DFT results

Within DD-r²SCAN, the Mg$_{\mathrm{Hf}}$–Ti$_{\mathrm{Hf}}$ pair in monoclinic HfO$_{2}$ (space group P2$_{1}$/c) (spin magnetic moments of 1 and 0 μB in charge states -1 and -2, respectively) (remark: one charge is never the lowest (negative U)) is found to have a transition level above valence band (-1/-2) of 1.54 eV and a transition level below conduction band (-1/-2) of 5.04 eV.

Within DFT (r2SCAN), the Hf$_{\mathrm{Al}}$–Y$_{\mathrm{Al}}$ pair in sapphire (Al$_{2}$O$_{3}$) (lowest-energy configuration for each charge state) (remark: not checked against measurements) is found to have a transition level above valence band (+1/0) of 5.65 eV, a pressure coefficient of the transition level's height above the valence band (+1/0) of 13 meV/GPa and a pressure coefficient of the transition level's depth below the conduction band (+1/0) of 37 meV/GPa.

Within DD-r²SCAN, the B$_{\mathrm{Si}}$–Hf$_{\mathrm{Si}}$ pair in α-quartz SiO$_{2}$ (lowest-energy configuration for each charge state) (remark: not checked against measurements) is found to have a transition level above valence band (0/-1) of 3.77 eV, a pressure coefficient of the transition level's height above the valence band (0/-1) of 32 meV/GPa and a pressure coefficient of the transition level's depth below the conduction band (0/-1) of 97 meV/GPa.